First-principles data

PET-OMat-S (machine-learned potential) predicts that rhombohedral InAu2SbBi2 [#160] has a lowest zone-center optical phonon frequency (negative if imaginary) of 29.68 cm^-1.